First-principles data

Formula; Symmetry; Functional; Calculated E_g (direct) [eV]
InI2; Pnna; hybrid DFT (HSE06); 2.810